Simulation summary

When orthorhombic Sc2HfZrCo4In2 in Amm2 is calculated with DFT-PBEsol (remark: doubtful: it includes the strain energy of another functional's geometry), the enthalpy of formation is -0.32 eV atom⁻¹.
We ran GFN1-xTB (tight binding) on Sn5SiGe6 in P31m and found that its isotropic aggregate VP is 4.288 km s⁻¹, its polycrystalline transverse sound velocity is 2.095 km s⁻¹ and its θD from the mean sound velocity is 233.1 K.
We ran DFT-PBE on a (110) slab of full-Heusler Co2FeSi (d_slab = 6.0 Å) and found that its E_surf is 1.95 J/m².
We ran DFT-PBE on a neutral missing W atom (V_W) in a sheet of WTe2 (36 atoms/cell) and found that its density of electronic states g(E) within roughly 0.4 eV on either side of the Fermi level is 0.324 states/eV per atom.
We ran PET-OMat-S (machine-learned potential) on Al replacing Ti (Al_Ti) in La2Ti2O7 pyrochlore (substitution level 1/8) and found that its substitution energy E_sub is 2.42 eV.
When tetragonal ordered Sc0.5Al0.5N in P-4m2 is calculated with MS2, the ω_max(Γ) of the simulation cell is 664.4 cm^-1 and the excess enthalpy over a mechanical mixture of F-43m AlN and F-43m ScN is 125.7 meV/atom.
When tetragonal HfZrGe2O8 in I-4 is calculated with HSE06@PBE, the calculated bandgap is 5.89 eV.
We ran DFT (r2SCAN) on a neutral F interstitial in InAl2N3 in P3m1 (36-atom cell) (remark: doubtful) and found that its total spin magnetic moment of the cell is 0.250 Bohr magnetons and its highest spin magnetic moment among all atomic sites is 0.083 Bohr magnetons.